Computed values

DFT (PBEsol) run on Co2Ni7, (11-20) film, about 8 Å thick ({211} on the underlying cubic axes) finished: magnetic moment = 0.9 μB/atom
DFT (PBEsol) run on CaMnRuGe₂(100) surface in I4̄m2, 4.0 Å film finished: magnetic moment = 0.7 μB/atom
hybrid DFT (HSE06) run on Mn2SnS6 in C2/m, sheet, 1 layer finished: magnetic moment = 0.7 μB/atom
PBEsol+U run on MgEr₂ in I4/mmm finished: magnetic moment = 1.4 μB/atom
DFT (PBEsol) run on Ba₂SrIrO₆ in C2/m finished: magnetic moment = 0.3 μB/atom
r²SCAN+rVV10 run on CrTe₃Se₈ in P3̄m1 finished: magnetic moment = 0.2 μB/atom
hybrid DFT (HSE06) run on CrNi₅(101) surface in P4/mmm, 9.5 Å film (remark: doubtful) finished: magnetic moment = 1.0 μB/atom
hybrid DFT (HSE06) run on Fe₄Pt₂Pd₃(001) surface in C2/m, 15.3 Å film finished: magnetic moment = 1.7 μB/atom
DFT (PBEsol) run on CoPt₄Ni(110) surface in P4/mmm, 5.7 Å film finished: magnetic moment = 0.6 μB/atom
r²SCAN+D3(BJ)-ATM run on TiVRhGa in F-43m, (110) surface, 8.6 Å film finished: magnetic moment = 0.8 μB/atom
HISS run on NiCu₅(101̄0) surface in P3̄m1, 4.3 Å film finished: magnetic moment = 0.2 μB/atom
DFT (r2SCAN) run on KRuPb₂O₆ in P2₁/c (remark: doubtful) finished: magnetic moment = 0.2 μB/atom
vdW-DF-cx run on CaMnF₆(010) surface in C2/m, 8.6 Å film finished: magnetic moment = 0.4 μB/atom
DFT (PBEsol) run on In₂MnHfTiS₆ in C2 finished: magnetic moment = 0.4 μB/atom
DFT (r2SCAN) run on Rh₂Co₃ in I4/mmm finished: magnetic moment = 1.4 μB/atom
HSEsol run on FePt₄Ni₃ in I4/mmm finished: magnetic moment = 1.0 μB/atom
r²SCAN+rVV10 run on Pt₇Ni₂ in P3̄1m finished: magnetic moment = 0.5 μB/atom
r²SCAN+SOC run on MoBiO4 in Pnc2, (010) surface, 5.4 Å film finished: magnetic moment = 0.1 μB/atom
DFT (PBEsol) run on Ba₂Fe₂OSe₂F₂(100) surface in I4/mmm, 4.1 Å film finished: magnetic moment = 0.9 μB/atom
hybrid DFT (HSE06) run on ordered Ba₀.₅Ca₁.₅SrFeO₆ in P4̄ (remark: doubtful) finished: magnetic moment = 0.4 μB/atom
hybrid DFT (HSE06) run on Nb2TiVO8 in Imm2 finished: magnetic moment = 0.2 μB/atom
LDA (VWN) run on Co₃Ni₈(100) surface in C2/m, 11.3 Å film finished: magnetic moment = 0.9 μB/atom
DFT (PBEsol) run on Ti5Ru6As, (001) film, about 13 Å thick (on the ordered crystal's own axes), with V for the outermost Ti finished: magnetic moment = 0.0 μB/atom
hybrid DFT (HSE06) run on Co₅Ni in P6̄2m (remark: doubtful: the cells may be in different spin or electronic states, so their differences needn't come from the stated change) finished: magnetic moment = 1.7 μB/atom